Calculations on PF₄Cl (space group P4/nmm) with LDA (remark: doubtful) yield an orientationally averaged effective hole mass (harmonic average) of 2.854 m₀.

Calculations on KLaSn₂O₆ (space group P4/mmm) (-2% uniaxial deformation along [001]) with PBE+D3 (remark: doubtful) yield an orientationally averaged effective hole mass (harmonic average) of 1.803 m₀.

Calculations on Pb3HfZr2O9 (space group P3m1) with r2SCAN+rVV10 yield an orientationally averaged effective hole mass (harmonic average) of 0.867 m₀.

With PBE+D3, we obtain for orthorhombic SiS2 (space group Ibam) (-2.25% uniaxial strain along [010], other dimensions held) an orientationally averaged effective hole mass (harmonic average) of 1.473 m₀, an E_strain of 0.706 meV/atom and a σ (uniaxial, tension positive) of -0.432 GPa.

Calculations on MoAsF (space group R3m) (+1.5% uniaxial deformation along [11̄00]) with r2SCAN (remark: doubtful) yield an orientationally averaged effective hole mass (harmonic average) of 1.530 m₀.

Calculations on Mo4Se7Te (space group Pm) (+1.5% biaxial strain in the (001) plane) with LDA yield an orientationally averaged effective hole mass (harmonic average) of 0.884 m₀.

Calculations on Al₄Ga₄P₅As₃ (space group Cm) with PBE yield an orientationally averaged effective hole mass (harmonic average) of 0.231 m₀.

Calculations on MgLiP (space group P-62m) with PBE yield an orientationally averaged effective hole mass (harmonic average) of 0.331 m₀, a Voigt–Reuss–Hill shear modulus of 43.48 GPa, a Hill Young's modulus EH of 104.8 GPa, an elastic modulus C11 of 122.6 GPa and an elastic modulus C12 of 26.46 GPa.

Calculations on magnesium selenate (space group Cmcm) with PBEsol yield an orientationally averaged effective hole mass (harmonic average) of 2.039 m₀.

Calculations on K2NiF4-type Rb2ZnF4 (space group I4/mmm) with PBE (remark: doubtful) yield an orientationally averaged effective hole mass (harmonic average) of 1.253 m₀.

With PBEsol, we obtain for ZrSi₂O₆ (space group C222) (-2.4% equibiaxial strain in (001)) (remark: doubtful) an orientationally averaged effective hole mass (harmonic average) of 1.963 m₀.

With LDA, we obtain for ScCu₂InO₄ (space group P3̄m1) (remark: doubtful) an orientationally averaged effective hole mass (harmonic average) of 1.308 m₀.

With TASK, we obtain for zinc blende aluminum monophosphide an orientationally averaged effective hole mass (harmonic average) of 0.383 m₀.

Calculations on In3GaSe2S2 (space group R3m) with LDA yield an orientationally averaged effective hole mass (harmonic average) of 0.160 m₀.

With PBE, we obtain for AgLiTaNbO₆ (space group R3) (remark: doubtful) an orientationally averaged effective hole mass (harmonic average) of 1.837 m₀.

Calculations on Sc₅In₂N₇ (space group C2/m) with PBE yield an orientationally averaged effective hole mass (harmonic average) of 0.493 m₀.